Computed values

Q: What does r2SCAN+U give for zinc manganese oxide in I41/a?
A: The calculated lowest direct bandgap is 1.18 eV.
Experiment gives ZnMn2O4 (spinel, I41/amd) a band gap of 1.7 eV (p-type).

Task: estimate the r2SCAN+rVV10 result for Ba2PdAsH in P21/m.
Answer: calculated lowest direct bandgap 0.71 eV